amorphous SiO2 with 4.1 OH per nm², band of the symmetric Si-C stretch of CH3 bonded to Si (mixed with the motion of the slab's own bonds; one mode per cell) at the reacting site before the step O-H* + O-SiMe2(NMe2)* → (O)2SiMe2* + HNMe2 (earlier: SiMe2(NMe2)2 binds at O-H and loses NMe2 as HNMe2), 1.5 nm² cell by rev-vdW-DF2 (remark: one small patch, and a learned potential made the glass) -> average interatomic distance in the bonds that stretch 1.863 angstrom